r2SCAN0 gives zirconium silicon sulfide (P4/nmm) an E_form of -1.43 eV per atom. r2SCAN0 gives AlB2-type niobium diboride (P6/mmm) an atomic volume of 9.1 Å³/atom.